Computed values

Within r2SCAN+D3(BJ), neutral V_Cd (site 3 of 4) in Cd4Hg2Se3Te3 (space group P3m1) (36-atom supercell, referenced to the pure elements) (remark: doubtful) is found to have a formation enthalpy of 3.48 eV. Neutral V_Rb in intermetallic RbMg4Bi3 (space group P4/mmm) (32-atom supercell, referenced to the pure elements) was studied in PET-OMAD-S (machine-learned potential), where its formation enthalpy equals 1.93 eV.